First-principles data

| Compound | System | Functional | Result |
|---|---|---|---|
| otherwise H-covered Si(001) with a (2×1) reconstruction | reaction Si3H8(g) → Si2H5* + SiH3* (dissociative adsorption) at the two atoms of one dimer (bare Si and bare Si), 2.36 nm² cell | r²SCAN+rVV10 | minimum length of the two newly formed Si-Si bonds in the product state 2.34 Å; d_Si–Si in the final state (FS), longer of two bonds formed 2.35 Å |
| otherwise H-covered 4H-SiC(0001) with bilayer steps | reaction SiHCl3(g) → SiCl3* + H* (dissociative adsorption; SiCl3 goes to the Si atom and H to the C atom) at an atom of a step's edge and a top atom bonded to it (bare C and bare Si), 2.62 nm² cell | r²SCAN+rVV10 | r(Si-Si), bond formed, in the product geometry 2.41 Å; r(H-C), bond formed, in the product geometry 1.10 Å |